Nb2PdS5 (C2/m): theory against experiment

Debye temperature
- calculated, r²SCAN: 253 K
- measured: 251.7 K (polycrystal, calorimetric, nominal composition, Pd content may deviate, low-temperature specific heat)

Band gap
- calculated, r²SCAN: 0.00 eV
- calculated, PBE: 0.00 eV
- calculated, HSE06: 0.00 eV
- calculated, r2SCAN+rVV10: 0.00 eV
- measured: 0 eV (a metal, no gap)